Calculated properties

monoclinic Al2Ga4Ca3(010) slab in C2/m, No. 12, 4.4 Å film by DFT-PBEsol => E_surf 0.94 J/m^2
hexagonal SnSc4C2Se(11-20) slab in P-6m2, No. 187, 5.1 Å film by PET-MAD-S 1.6 (machine-learned potential) => E_surf 1.60 J/m^2
orthorhombic MoTi2Ge2Si4(001) slab in C222, No. 21, 19.6 Å film by DFT-r2SCAN => E_surf 2.10 J/m^2
pseudobrookite TiSc2O5(001) slab, 10.0 Å film by vdW-DF3-opt1 (remark: doubtful: it includes the strain energy of another functional's geometry) => E_surf 1.11 J/m^2
rhombohedral SnPb3S4(10-10) slab in R-3m, No. 166, 6.0 Å film by DFT-HSE06 => E_surf 0.31 J/m^2
tetragonal RuZr4(100) slab in I4/m, No. 87, 11.7 Å film by DFT-HSE06 (remark: doubtful: it includes the strain energy of another functional's geometry) => E_surf 2.05 J/m^2
tetragonal AlPd2Y2(101) slab in P4/mbm, No. 127, 11.7 Å film by r²SCAN+SOC (remark: doubtful: it includes the strain energy of another functional's geometry) => E_surf 1.30 J/m^2
hexagonal Zn3Cu2AuHf3(10-10) slab in P-62m, No. 189, 6.0 Å film by DFT-HSE06 (remark: doubtful: it includes the strain energy of another functional's geometry) => E_surf 2.27 J/m^2
rhombohedral Sn4AgAu2(10-11) slab in R-3m, No. 166, 3.9 Å film by DFT-PBEsol => E_surf 0.51 J/m^2
BiAlO3 in Pnma, (100) surface, 5.4 Å film by SevenNet-l3i5 (machine-learned potential) => E_surf 0.60 J/m^2
monoclinic AgP3O8(110) slab in C2/m, No. 12, 4.1 Å film by r²SCAN+D3(BJ)-ATM => E_surf 0.45 J/m^2
tetragonal Au4Rh(110) slab in I4/m, No. 87, 13.5 Å film by DFT-r2SCAN => E_surf 1.30 J/m^2
BaRuIrAs2 in I-4m2, (100) surface, 4.1 Å film by DFT-HSE06 (remark: doubtful: it includes the strain energy of another functional's geometry) => E_surf 1.20 J/m^2
monoclinic ordered Sc2S0.5Te2.5(010) slab in C2/m, No. 12, 7.8 Å film by HSE03 (remark: doubtful: it includes the strain energy of another functional's geometry) => E_surf 0.49 J/m^2
tetragonal Al2Cr(001) slab in I41/amd, No. 141, 5.8 Å film by MACE-MPA-0 (machine-learned potential) => E_surf 1.47 J/m^2
Ca2Pd2Bi in P4/mbm, (100) surface, 7.8 Å film by DFT-r2SCAN => E_surf 0.82 J/m^2
HgZn3Se4 in P3m1, (11-20) surface, 8.1 Å film by DFT-HSE06 => E_surf 0.21 J/m^2
Co6Al5Ge in Cmmm, (010) surface, 6.0 Å film by PET-OMat-S (machine-learned potential) => E_surf 1.89 J/m^2
tetragonal ordered Ba0.8Sr0.2Zn(110) slab in P4/mmm, No. 123, 8.4 Å film by DFT-PBEsol => E_surf 0.53 J/m^2
tetragonal Cu3AgPd2(101) slab in P4/mmm, No. 123, 5.7 Å film by DFT-PBEsol => E_surf 1.79 J/m^2
hexagonal In3IrCa3Ge2(10-10) slab in P-62m, No. 189, 19.0 Å film by PET-OMAD-S (machine-learned potential) => E_surf 0.89 J/m^2
Cs2TaF2Br4 in C2/m, (110) surface, 12.2 Å film by WC (remark: doubtful: it includes the strain energy of another functional's geometry) => E_surf 0.08 J/m^2
tetragonal ScCaSb(001) slab in I4/mmm, No. 139, 16.0 Å film by DFT-r2SCAN => E_surf 0.48 J/m^2
trigonal Al3Pt2(11-20) slab in P-3m1, No. 164, 8.4 Å film by DFT-r2SCAN => E_surf 1.57 J/m^2